Computed values

Se substituting for Br in a sheet of HfNBr (1 in 8) was studied in PBEsol (remark: doubtful), where its WF equals 5.9 eV.

Within MACE-MPA-0 (machine-learned potential), a (110)-oriented MgO surface (7.5 Å thick) is found to have a surface energy per unit area of 2.1 J/m². In experiments on MgO (Fm-3m), the mean surface energy is 1.04 J/m² (total surface energy, extrapolated to 0 K, heat of solution).

ZrSnGeSiO8 (P-1) was studied in HSE06@PBE, where its calculated band gap Eg equals 4.3 eV.

Within BLYP, a (010)-oriented CoWP surface (Pnma) (7.4 Å thick) is found to have an electronic density of states near the Fermi level (within about 0.2 eV) of 0.926 states/eV per atom.